Calculated properties

* OH-terminated amorphous SiO<sub>2</sub> (4.1 OH nm⁻²), reaction Mo(CO)6 → Mo(CO)5* + CO at a full inhibitor layer of (dimethylamino)trimethylsilane (bound by SiMe3(NMe2) + H* → SiC3H9* + C2H7N; 2.8 per nm²), less one molecule per cell,, in-plane cell area 1.45 nm²: rev-vdW-DF2//r2SCAN+rVV10 (remark: not checked against measurements; one patch of a glass that a learned potential made; the slab has a lower form) apparent activation energy relative to the separated reactants 0.95 eV, activation energy from the adsorbed state 1.46 eV, shift of the transition-state energy by the inhibitor, inhibited less uninhibited surface, each at its best site 0.43 eV, adsorbed-product state energy with respect to the isolated reactants 0.71 eV, ΔE<sub>r</sub> for non-interacting reactants going to non-interacting products 0.86 eV